First-principles data

amorphous indium gallium zinc oxide with an atomic ratio of In:Ga:Zn = 2:1:3, O atom (bonded to 1 In, 1 Ga and 2 Zn at 2.04 to 2.13 Å), quenched structure 6, no defects by LAK on r²SCAN geometries (remark: such values missed their lab check; a learned potential made the glass) -> ¹⁷O QCC (C_Q) 2.60 MHz
amorphous Ga-Zn-O with Ga:Zn = 1:2, O atom (bonded to 1 Ga and 2 Zn; 3.94 Å from the defect) at an O vacancy holding two H (charge 0; as two H on metals; the missing O was bonded to 1 Ga and 3 Zn; nearest metals Ga at 1.8 Å, Zn at 2.1 Å, Zn at 2.2 Å, Zn at 3.1 Å and Zn at 3.2 Å) by LAK on r²SCAN geometries (remark: such values missed their lab check; a learned potential made the glass; includes a lasting rearrangement of the glass) -> ¹⁷O QCC (C_Q) 3.74 MHz
amorphous indium gallium zinc oxide with an atomic ratio of In:Ga:Zn = 2:3:1, O atom (bonded to 3 In and 1 Zn; to 2 In and 1 Zn without the defect; 3.21 Å from the defect) at an O vacancy (charge +2; the missing O was bonded to 2 In and 2 Zn; nearest metals In at 1.8 Å, Zn at 2.0 Å, Zn at 2.3 Å, In at 3.0 Å and Ga at 3.3 Å) by LAK on r²SCAN geometries (remark: such values missed their lab check; a learned potential made the glass) -> ¹⁷O QCC (C_Q) 1.49 MHz
amorphous In-Ga-O with In:Ga = 1:2, O atom (bonded to 3 In at 2.05 to 2.15 Å), quenched structure 8, no defects by LAK on r²SCAN geometries (remark: such values missed their lab check; a learned potential made the glass) -> ¹⁷O QCC (C_Q) 5.44 MHz